DFT results

[HSE06-D3(BJ)//r2SCAN+rVV10] α-quartz SiO2(0001) (bare, siloxane-bridged surface, no silanols), etch step (*O)SiF3 + Cl2(g) → *OCl + SiClF3(g) (Cl2 breaking the last Si-O back bond; once the site has reacted with 3 HF), 1.44 nm² surface cell (remark: one edge is a state of the slab's back): lowest unoccupied level of the slab (after the step, with any gaseous product gone, relative to vacuum) = -3.01 eV